{"compound": "CH3I adsorbed on Ru/Si-terminated CsCl-type RuSi(110)", "method": "detailed balance with unit sticking on optB88-vdW//rev-vdW-DF2", "remark": "the same calculation in rev-vdW-DF2 missed its lab check on binding energies", "lg(k_des/s⁻¹) at T = 200 °C": 7.1, "lg(k_des/s⁻¹) at T = 300 °C": 8.5, "lg(k_des/s⁻¹) at T = 400 °C": 9.4}
{"compound": "underdense amorphous InGaZnO₄ of density 5.24 g/cm³", "system": "In atom (neighbours O at 2.09, 2.10, 2.15, 2.28, 2.34 and 2.40 Å; nearest metal Zn at 3.17 Å; 2.78 Å from the defect) at interstitial H (charge +1; as a hydroxyl; nearest metals Zn at 2.5 Å, Zn at 2.5 Å, In at 2.8 Å, In at 2.8 Å and Ga at 2.9 Å)", "method": "HSE06 on r2SCAN geometries", "remark": "such values missed their lab check, which had only other elements; a learned potential made the glass; includes a lasting rearrangement of the glass", "C_Q (e²qQ/h) of ¹¹⁵In [MHz]": -254, "asymmetry parameter η of the electric field gradient tensor": 0.87}
{"compound": "O-deficient, N-doped monoclinic Hf₀.₅Zr₀.₅O₂ (P21/c), 6.25% of anion sites holding N and 3.12% of O sites empty for charge neutrality", "system": "zero external stress, random alloy modelled by one Hf₁₆Zr₁₆O₅₈N₄ SQS", "method": "r2SCAN+rVV10", "remark": "not checked against measurements", "smallest pseudocubic lattice constant [angstrom]": 5.139, "median of the three pseudocubic lattice parameters [angstrom]": 5.189, "pseudocubic long-axis length [angstrom]": 5.308}
{"compound": "gas-phase oxidative addition MoHCp(CO)2 + NH3 → MoH2(NH2)Cp(CO)2", "method": "PBE0-D3(BJ)//ωB97X-D3(BJ)", "remark": "the same calculation in ωB97M-V missed its lab check on transition metals' reaction enthalpies; a species has a lower, rearranged form", "ΔH_rxn at 298 K [kJ/mol]": -11.7}
{"compound": "tetragonal (P42/nmc) HfO₂:Nd with Nd at a cation-site fraction of 6.25% and compensating V_O at an O-site fraction of 1.56%", "system": "lattice-matched to the polar phase's (111) plane under +2% biaxial strain, own minimum-energy orientation, cation disorder from a single Hf₃₀Nd₂O₆₃ SQS", "method": "r2SCAN+rVV10", "remark": "this method missed its lab check; the tetragonal cell is distorted, and is tetragonal only on average", "⟨ε^S⟩, static relative permittivity": 29.3, "static relative permittivity perpendicular to the film plane, strain held fixed, 4-fold axis inclined about 55° to the normal": 24.1, "lowest principal clamped static permittivity ε^S": 22.1, "second-largest principal static permittivity at constant strain": 27.1, "maximum principal value of the clamped static dielectric tensor (constant strain)": 38.9}
{"compound": "the gas-phase reaction BiH2(vinyl) → BiH2 + vinyl", "method": "a collision-limit estimate on CCSD(T)//PBE0-D3(BJ)", "remark": "not checked against measurements", "log₁₀ of the upper-bound high-pressure-limit rate coefficient in s⁻¹ at 200 °C": -7.6, "log₁₀ of the upper-bound high-pressure-limit rate coefficient in s⁻¹ at 300 °C": -3.1, "log₁₀ of the upper-bound high-pressure-limit rate coefficient in s⁻¹ at 400 °C": 0.1}
{"compound": "a single Cu adatom on bare θ-TaN(0001), ending in Ta", "method": "transition-state theory on rev-vdW-DF2", "remark": "the same calculation in r2SCAN+rVV10 missed its lab check on barriers; only a scale, as the barrier is under 3 kT", "hop frequency per pathway in the easiest direction at 400 °C [s⁻¹]": 1e+11}
{"compound": "gas-phase reaction of Ru(C₆H₆) with CH₃OH giving the oxidative-addition product RuH(C₆H₆)(CH₃O)", "method": "PW6B95-D3(BJ)//ωB97X-D3(BJ) (ωB97X-V for some structures)", "remark": "the same calculation in ωB97M-V missed its lab check on activation energies", "activation enthalpy at 298 K relative to the separated reactants on the singlet surface [kJ/mol]": 0.0}
{"compound": "OH-terminated amorphous Al₂O₃ (7.2 OH nm⁻²)", "system": "reaction MoCl5 → MoCl4* + Cl* at a full inhibitor layer of dichlorodimethylsilane (bound by SiMe2Cl2 + H* → SiC2H6Cl* + HCl; 3.6 per nm²), supercell area of 1.11 nm²", "method": "rev-vdW-DF2//r2SCAN+rVV10", "remark": "not checked against measurements; a surface atom is drawn up, over an unknown barrier; an inhibitor lifts off the surface, over an unknown barrier; includes a rearrangement of the surface; one patch of a glass that a learned potential made; other bonds change too; the slab has a lower form; the top may be a constrained point on the way into the layer", "apparent barrier (transition state vs. separated reactants) [eV]": 2.84, "shift of the transition-state energy by the inhibitor, inhibited less uninhibited surface, each at its best site [eV]": 4.25}
{"compound": "OH-terminated amorphous SiO₂ (4.1 OH nm⁻²)", "system": "full inhibitor layer of bis(dimethylamino)dimethylsilane (bound by SiMe2(NMe2)2 + H* → SiC4H12N* + C2H7N), 1.45 nm² periodic slab, molecular surface concentration 2.1 nm⁻²", "method": "HSE06-D3(BJ)//r2SCAN+rVV10", "remark": "r2SCAN+rVV10 missed its lab check on layers' densities and losses; one patch of a glass that a learned potential made; the slab has a lower form", "mean ΔE_rxn per molecule [eV]": -1.17, "reaction energy for re-adsorption of the most weakly bound molecule [eV]": -1.26}
{"compound": "wurtzite gallium mononitride", "space_group": "P6₃mc", "system": "Ge incorporated on the N sublattice, charge +2, spin 3/2, about C3v symmetry, nucleus: N with 4 Ga at 1.90 to 1.96 Å, 3.32 Å from the atom with the most spin, mean of 3 alike", "method": "r2SCAN on HSE06 geometries", "remark": "in a test radical the isotropic part was over 25% off the all-electron value", "¹⁴N Fermi contact hyperfine constant [MHz]": 3.79, "¹⁴N dipolar HFCC A_dip (A∥ = A_iso + 2A_dip) [MHz]": 1.51}
{"compound": "wurtzite Al₀.₇₅Sc₀.₂₅N alloyed with La at 8.33% of the cation sites", "system": "(0001)-oriented film at +1% biaxial strain, single Al₃₂Sc₁₂La₄N₄₈ special quasirandom structure, monodomain", "method": "DFT (PBEsol)", "remark": "not checked against measurements", "C11 [GPa]": 248, "C12 [GPa]": 130, "C13 [GPa]": 117, "C33 [GPa]": 195, "C44 [GPa]": 82}